Crystal, Case, Theory, Remark, Arrhenius activation energy for reaction from the adsorbed state (250 °C) [eV], "log k (base 10, k in s⁻¹) for the surface reaction from the adsorbed state at 250 °C", log10(k_rev/s⁻¹) at 250 °C, log10 of the reactive sticking probability at 250 °C
a-SiO2 with a surface OH coverage of 4.1 per nm², "reaction [C4H7O2]* + HfCl4 → Cl* + [C4H7O2]HfCl3 at a full inhibitor layer of butanoic acid (bound by nPrCOOH + OH* → C4H7O2* + H2O; 3.4 per nm²), 1.45 nm² surface unit cell, gas-phase pressure of 10 Pa", transition-state theory on ωB97M-V//r²SCAN+rVV10, not checked against measurements; an unconfirmed saddle; one patch of a glass that a learned potential made; the slab has a lower form; with estimated vibrations, 1.53, -1.6, 2.4, -2.7